Calculated properties

O interstitial near the amorphous Al2O3/amorphous SiO2 interface, d = 2.7 Å from interface 1 (a-Al2O3 side), Al_1Si_1 neighbour shell at q = 0, Al_3 at q = -2, E_F = E_V of a-Al2O3, O2 molecule reservoir | DFT-r2SCAN (remark: one site in one model; the defect moves or rebonds away from this site; not checked against measurements) | ΔE_f, charge state 0: 1.21 eV
H* on I-precovered, Al/Ni-terminated NiAl(110) (7.5 I/nm²), simulation cell of 0.94 nm² in the surface plane | RPBE//rev-vdW-DF2 (remark: the same calculation in rev-vdW-DF2 missed its lab check on clean surfaces) | formation energy referenced to gas-phase H2: 0.19 eV | shift in adsorption energy vs. the clean surface (positive if weaker): 0.36 eV
SiH3SiH2 adsorbed on Si-terminated Mo3Si(110) precovered with 3.0 CO per nm², 1.35 nm² cell | r²SCAN+rVV10//rev-vdW-DF2 (remark: the same calculation in rev-vdW-DF2 missed its lab check on clean surfaces; an adsorbate has partly split) | ΔE_f [SiH4(g)/H2(g) reference]: -2.05 eV | shift in adsorption energy vs. the clean surface (positive if weaker): 0.02 eV
Pt(cyclo-C(CH2)CHCHCHCH)(CH3)3 adsorbed on the Pt(111) surface | RPBE//rev-vdW-DF2 (remark: the same calculation in rev-vdW-DF2 missed its lab check; an adsorbate's ring lies on the surface, and has nearly left its metal) | formation energy with Pt(s), CH4(g) and H2(g) as reference states: 11.06 eV
Ru(dmbd) adsorbed on Ru/Si-terminated CsCl-type RuSi(110) precovered with 14.4 Si per nm², 0.97 nm² cell, dmbd: 2,3-dimethylbutadiene | RPBE//rev-vdW-DF2 (remark: the same calculation in rev-vdW-DF2 missed its lab check on clean surfaces) | formation energy with Ru(s), CH4(g) and H2(g) as reference states: 5.43 eV | shift in adsorption energy vs. the clean surface (positive if weaker): -1.29 eV
V_Si near the SiO2/Si0.5Ge0.5(001) interface (Si0.5Ge0.5 strain-relaxed), 4.9 Å from interface 2 toward the Si0.5Ge0.5 interior, site neighbours 2 Ge + 2 Si, Fermi level at the valence-band edge of Si0.5Ge0.5, relative to elemental Si | DFT-r2SCAN (remark: one site in one model; not checked against measurements) | ΔE_f, charge state 0: 2.72 eV
H interstitial near the amorphous La2O3/amorphous SiO2 interface, d = 1.6 Å from interface 2 (a-La2O3 side), La_1O_1 neighbour shell at q = +1, La_3 at q = -1, E_F = E_V of a-La2O3, H2 molecule reservoir | DFT-HSE06 (remark: one site in one model; the H stays a proton, with its electrons on the stack's own atoms; not checked against measurements) | ΔE_f, charge state 0: 0.79 eV
Al(hfac)I adsorbed on Al/Cu-terminated θ-CuAl2(101), hfac: hexafluoroacetylacetonate | r²SCAN+rVV10//rev-vdW-DF2 (remark: the same calculation in rev-vdW-DF2 missed its lab check) | formation energy relative to Al(s), HI(g), H2O(g), CH4(g), HF(g) and H2(g): 5.69 eV